r2SCAN on r2SCAN+rVV10 geometries predicts that intact adsorbed Zr(NMe2)4 on OH/H-terminated Si(100)-(2×1) (one of each per dimer, all OH on the same side of the dimer row) (coverage 0.85 per nm²) (remark: at best metastable, as a reacted form is lower) has a ΔE_vac (adsorbate-covered minus adsorbate-free surface) of -0.14 eV.
r2SCAN on r2SCAN+rVV10 geometries predicts that intact adsorbed iPrOH on clean (1̄11) face of ZrO₂ in the monoclinic phase (coverage 0.75 per nm²) has a ΔE_vac (adsorbate-covered minus adsorbate-free surface) of -0.49 eV.
r2SCAN on r2SCAN+rVV10 geometries gives reacted hexafluorobutadiene (turned into C5H3F6 (with CH3 from the slab, on Si)) on CH₃-capped (101) facet of SiO₂ in the α-cristobalite phase with 4.9 Si–CH₃ bonds per nm² (coverage 0.61 per nm²) (remark: other products may be lower) a ΔE_vac (adsorbate-covered minus adsorbate-free surface) of 0.20 eV.
r2SCAN on r2SCAN+rVV10 geometries predicts that the adsorbed product of the step Ru(dmbd)(CO)3 → Ru(dmbd)(CO)2* + CO (dmbd = 2,3-dimethylbutadiene) on NH₂- and NH-covered beta-phase Si₃N₄(0001) (6.0 and 6.0 per nm², respectively) (coverage 0.67 per nm²) (remark: the product may have lower forms) has a ΔE_vac (adsorbate-covered minus adsorbate-free surface) of 0.61 eV.
r2SCAN on r2SCAN+rVV10 geometries predicts that the adsorbed product of the step O-H* + SiMe3(NMe2) → O-SiMe3* + HNMe2 on amorphous InGaZnO4 with 6.9 OH per nm² (coverage 0.86 per nm²) (remark: one small patch, and a learned potential made the glass; the surface is metastable, as it has a lower form; the product may have lower forms) has a ΔE_vac (adsorbate-covered minus adsorbate-free surface) of 0.09 eV.
r2SCAN on r2SCAN+rVV10 geometries gives intact adsorbed SiMe3(OMe) on (1̄11)-oriented monoclinic HfO₂ after surface hydroxylation (2.3 × 10¹⁴ terminal and 2.3 × 10¹⁴ bridging OH groups/cm²) (coverage 0.76 per nm²) (remark: at best metastable, as a reacted form is lower) a ΔE_vac (adsorbate-covered minus adsorbate-free surface) of -0.74 eV.
r2SCAN on r2SCAN+rVV10 geometries predicts that reacted HF (split into F (on Mg) and H2O (with OH from the slab, with no bond to the surface)) on OH-terminated MgO(111) with a bridging OH density of 13.1 nm⁻² (coverage 1.09 per nm²) (remark: other products may be lower) has a ΔE_vac (adsorbate-covered minus adsorbate-free surface) of 0.48 eV.
r2SCAN on r2SCAN+rVV10 geometries predicts that the adsorbed product of the step Ge-H* + SiMe3(NMe2) → Ge-SiMe3* + HNMe2 on Ge(100)-(2×1):H with H–Ge–Ge–H dimers (coverage 0.78 per nm²) (remark: the product may have lower forms) has a ΔE_vac (adsorbate-covered minus adsorbate-free surface) of -0.34 eV.
r2SCAN on r2SCAN+rVV10 geometries gives intact adsorbed pyridine on AlN(101̄0) (clean surface) (coverage 1.08 per nm²) a ΔE_vac (adsorbate-covered minus adsorbate-free surface) of -1.59 eV.
r2SCAN on r2SCAN+rVV10 geometries gives adsorbed atomic O on 4H-SiC(0001) slab with one H atom bonded to each top-layer Si atom (coverage 1.02 per nm²) (remark: at best metastable, as a reacted form is lower; a bond of the surface opens) a ΔE_vac (adsorbate-covered minus adsorbate-free surface) of 0.06 eV.
r2SCAN on r2SCAN+rVV10 geometries predicts that intact adsorbed acetylacetone (enol) on a-Al₂O₃ with F coverage of 7.2 nm⁻² (coverage 0.90 per nm²) (remark: one small patch, and a learned potential made the glass; the surface is metastable, as it has a lower form) has a ΔE_vac (adsorbate-covered minus adsorbate-free surface) of -1.30 eV.
r2SCAN on r2SCAN+rVV10 geometries predicts that the adsorbed product of the step N-H* + SiMe3(NMe2) → N-SiMe3* + HNMe2 on (NH₂ + H)/GaN(101̄0) (one Ga-NH₂ bond per top Ga, one N-H bond per top N) (coverage 1.01 per nm²) (remark: the product may have lower forms) has a ΔE_vac (adsorbate-covered minus adsorbate-free surface) of 0.10 eV.